LiTl2InF6 (space group Fm-3m, no. 225) (under uniaxial strain of -1% in the [001] direction) was studied in PBE, where its static permittivity equals 31.6.

B3Sb2As (space group Imm2) (+0.75% biaxial strain in the (001) plane) was studied in PBEsol (remark: doubtful), where its static permittivity equals 11.6.

Within PBE, KMgP (space group P4/nmm, no. 129) (-4.5% (110) biaxial strain) is found to have a static permittivity of 10.9.

GaAl2PAs2 (space group P3m1, no. 156) (under uniaxial strain of -0.75% in the [0001] direction) was studied in PBE (remark: doubtful), where its static permittivity equals 12.4.

Ba2H3NO6 (space group P-62m, no. 189) (under uniaxial strain of +1% in the [0001] direction) was studied in PBEsol, where its static permittivity equals 10.0.

Within PBEsol, HfZrN2F2 (space group P-4m2) (+3% uniaxial strain along [110], other dimensions held) is found to have a static permittivity of 37.2.

tetragonal ZnF2 was studied in r2SCAN, where its static permittivity equals 7.5.

Within PBEsol, ordered In0.4Al0.6P (space group Imm2, no. 44) (+2% (100) biaxial strain) (remark: doubtful) is found to have a static permittivity of 12.1.